Calculated properties

compound; space group; system; method; result
FeSi; Pm-3m; +3% biaxial strain in the (001) plane, other dimensions held; DFT-r2SCAN; lowest Γ-point phonon frequency excluding acoustic modes (imaginary reported as negative) 286.4 1/cm
Pt3Te2; R32, no. 155; -; DFT-r2SCAN; average volume per atom 21.3 A^3/atom